{"compound": "Al3PAs2", "space_group": "I-4m2, No. 119", "method": "PET-OMAD-S (machine-learned potential)", "volume per atom [Å^3/atom]": 22.0}
{"compound": "MgZnO2", "space_group": "P3m1", "system": "+1.5% uniaxial strain along [0001]", "method": "PBEsol", "mean transverse strain ε_trans [%]": -0.465}